First-principles data

## Ga5In3P2Sb6 (No. 25), neutral Ga-on-Sb antisite (site 3 of 6), 32-atom cell
r²SCAN+rVV10 results
computed gap between filled and empty levels: 0.000 eV

## AlGa4InSb6 (No. 3), Te-on-Sb substitution (next to 1 Al, 2 Ga and 1 In), 1 in 24
GGA-PBEsol results
computed gap between filled and empty levels: 0.000 eV

## Al2SSi (No. 122), Zn-on-Al substitution, 1 in 32
HSE results
computed gap between filled and empty levels: 0.753 eV
net spin moment of the cell: 1 μB
largest spin moment on one atom: 0.109 μB

## Hg2SeTe3Zn2 (No. 156), neutral vacancy on the Zn sublattice (site 2 of 2), 32-atom cell
N12 results
computed gap between filled and empty levels: 0.000 eV

## Al2GeMgN4 (No. 121), neutral vacancy on the Al sublattice, 40-atom cell
DD-RSH-CAM results
computed gap between filled and empty levels: 1.840 eV
net spin moment of the cell: 3 μB
largest spin moment on one atom: 0.572 μB

## In3Al3As2Sb4 (Cm), neutral Al vacancy (next to 1 As and 3 Sb), 36-atom cell
DFT-LDA results
computed gap between filled and empty levels: 0.000 eV

## In2Ga4As5Sb (Pm), neutral In vacancy (next to 4 As), 24-atom cell
r²SCAN+D3(BJ) results
computed gap between filled and empty levels: 0.000 eV

## chalcopyrite CuAlS2 (I-42d), Fe substituting for Al, 1 in 8
DD-RSH-CAM results
computed gap between filled and empty levels: 2.741 eV
net spin moment of the cell: 5 μB
largest spin moment on one atom: 4.175 μB